Calculated properties

According to PBE, ordered Hf0.75Zr0.25O2 (space group I-42m) has an energy of mixing from HfO2 and ZrO2 in the P42/nmc structure of 0.592 meV/atom. At the PBEsol level, ordered Hf0.25Zr0.75O2 (space group I-42m) shows an energy of mixing from HfO2 and ZrO2 in the P42/nmc structure of 0.086 meV/atom. According to LAK, ordered Hf0.5Zr0.5O2 (space group I41/a) (remark: doubtful: it includes the strain energy of another functional's geometry) has an energy of mixing from HfO2 and ZrO2 in the P42/nmc structure of 1.205 meV/atom.